Pd2S (P6_3/mmc) by PET-MAD-S 1.6 (machine-learned potential) → bulk modulus 145 GPa
GaLaTe2 (Pmn2_1) by DFT-HSE06 → calculated band gap 1.74 eV
Zr6FeSe2 (P-62m) by HSE12 → density of states within about 0.4 eV of the Fermi level 0.377 states/eV per atom
AgRu4MoNbTi (P4mm), 2 + 2 superlattice by BLYP → calculated band gap 0.00 eV
InGaBiAs (P-4m2), 2 + 2 superlattice by DFT-PBEsol → density of states within about 0.4 eV of the Fermi level 0.136 states/eV per atom, shear modulus (Hill average) 20.08 GPa, Young's modulus (Hill average) 52.80 GPa, elastic constant C11 76.73 GPa, elastic constant C12 28.40 GPa, elastic constant C13 37.16 GPa
GaLaSe2 (Pmn2_1) by TPSS → volume 24.9 Å³/atom
GaCo2Fe (Fm-3m) by DFT-PBEsol → density of states within about 0.4 eV of the Fermi level 0.510 states/eV per atom, spin polarisation near the Fermi level -14.19 %, largest spin moment on one atom 2.720 μB
Ni2MnHfLu (Pmmn), 2 + 2 superlattice by PET-OMat-S (machine-learned potential) → energy of formation -0.33 eV/atom
FeMnTa8P2 (P422), 1 + 1 superlattice by DFT-PBEsol → density 14.50 g/cm³, mean distance to the nearest neighbour 2.548 Å, lattice constant a 6.083 Å, lattice constant c 5.016 Å, mean distance from Fe to its 10 nearest neighbours 2.556 Å, mean distance from Mn to its 10 nearest neighbours 2.556 Å
AlRe2V2W (Pm), 2 + 2 superlattice by DFT-PBEsol → density of states within about 0.4 eV of the Fermi level 0.610 states/eV per atom
MgCaRbCsSb2 (Pm), 2 + 2 superlattice by DFT-r2SCAN → shear modulus (Hill average) 11.10 GPa, Young's modulus (Hill average) 28.13 GPa, Poisson's ratio (Hill average) 0.267, longitudinal speed of sound in a polycrystal 3.054 km/s, transverse speed of sound in a polycrystal 1.722 km/s, elastic Debye temperature 168.3 K
InTi2Hf2 (Pmmm), 1 + 1 superlattice by rSCAN (remark: doubtful: it includes the strain energy of another functional's geometry) → energy of formation -0.08 eV/atom